Calculated properties

Formula	Symmetry	System	Method	Remark	Result
ZnAl4S7	Pmn21	Zn on S's site	the study of a defect in DD-RSH-CAM (on r2SCAN+rVV10's structures)	-	DD-RSH-CAM donor transition level below the conduction band minimum 2.68 eV
monoclinic HfO₂	-	interstitial Li	the study of a defect in DD-RSH-CAM (with r2SCAN's lattice and size correction)	-	DD-RSH-CAM donor transition level below the conduction band minimum 0.73 eV; DD-RSH-CAM acceptor ionisation energy of the defect, measured from the valence band edge 6.26 eV; distance of the deepest charge transition level from the closer band edge, calculated with DD-RSH-CAM 0.73 eV
AgCuIn2Te2Se2	C2	interstitial Cl	the study of a defect in DD-RSH-CAM (with r2SCAN+rVV10's lattice and size correction)	-	DD-RSH-CAM donor transition level below the conduction band minimum 1.09 eV; DD-RSH-CAM acceptor ionisation energy of the defect, measured from the valence band edge 0.98 eV; distance of the deepest charge transition level from the closer band edge, calculated with DD-RSH-CAM 0.19 eV
BiAlS3	Ama2	interstitial Co	the study of a defect in DD-RSH-CAM (in r2SCAN+rVV10's lattice)	-	DD-RSH-CAM donor transition level below the conduction band minimum 1.00 eV; DD-RSH-CAM acceptor ionisation energy of the defect, measured from the valence band edge 2.52 eV; distance of the deepest charge transition level from the closer band edge, calculated with DD-RSH-CAM 1.00 eV
In₄As₃P	Pmm2, orthorhombic	P vacancy	the study of a defect in DD-RSH-CAM (with r2SCAN+rVV10's lattice and size correction)	-	DD-RSH-CAM donor transition level below the conduction band minimum 0.01 eV; DD-RSH-CAM acceptor ionisation energy of the defect, measured from the valence band edge 0.69 eV; distance of the deepest charge transition level from the closer band edge, calculated with DD-RSH-CAM 0.07 eV
SnNbO₄	Cm, monoclinic	Nb-site Zr	the study of a defect in DD-RSH-CAM (with r2SCAN's lattice and size correction)	-	DD-RSH-CAM donor transition level below the conduction band minimum 1.20 eV; DD-RSH-CAM acceptor ionisation energy of the defect, measured from the valence band edge 1.37 eV; distance of the deepest charge transition level from the closer band edge, calculated with DD-RSH-CAM 1.20 eV
Mg₃ZnO₄	Cm, monoclinic	interstitial Ag	the study of a defect in DD-RSH-CAM (with r2SCAN's lattice and size correction)	-	DD-RSH-CAM donor transition level below the conduction band minimum 0.71 eV; DD-RSH-CAM acceptor ionisation energy of the defect, measured from the valence band edge 5.71 eV; distance of the deepest charge transition level from the closer band edge, calculated with DD-RSH-CAM 1.47 eV
Ag₂GeTe₂S	Cmc2₁, orthorhombic	interstitial H	the study of a defect in DD-RSH-CAM (with r2SCAN+rVV10's lattice and size correction)	-	DD-RSH-CAM donor transition level below the conduction band minimum 0.63 eV; DD-RSH-CAM acceptor ionisation energy of the defect, measured from the valence band edge 0.27 eV; distance of the deepest charge transition level from the closer band edge, calculated with DD-RSH-CAM 0.27 eV; E_f(H_i⁺) at the VBM (DD-RSH-CAM, relative to H₂ gas) 1.13 eV
wurtzite GaN	-	native Ga interstitial	a hydrogen-like model (on r2SCAN's band mass)	a hydrogen-like estimate	DD-RSH-CAM donor transition level below the conduction band minimum 0.03 eV
Bi₃InO₆	R3̄, rhombohedral	interstitial Zn	the study of a defect in DD-RSH-CAM (with r2SCAN's lattice and size correction)	-	DD-RSH-CAM donor transition level below the conduction band minimum 1.09 eV; distance of the deepest charge transition level from the closer band edge, calculated with DD-RSH-CAM 1.09 eV
GeSi₇	P4̄3m, cubic	native Ge interstitial	the study of a defect in DD-RSH-CAM (with r2SCAN's lattice and size correction)	-	DD-RSH-CAM donor transition level below the conduction band minimum 0.24 eV; distance of the deepest charge transition level from the closer band edge, calculated with DD-RSH-CAM 0.24 eV
B4 ZnO	-	interstitial F	the study of a defect in DD-RSH-CAM (with r2SCAN's lattice and size correction)	-	DD-RSH-CAM donor transition level below the conduction band minimum 3.24 eV; DD-RSH-CAM acceptor ionisation energy of the defect, measured from the valence band edge 2.11 eV; distance of the deepest charge transition level from the closer band edge, calculated with DD-RSH-CAM 1.81 eV